DFT results

1T-nickel ditelluride by r2SCAN (remark: without dispersion, so weakly bound layers or chains may lie too far apart) → a-axis length 3.862 Å, length of lattice vector c 5.425 Å [measured: a = 3.869, c = 5.308 Å (melonite, cadmium iodide type)]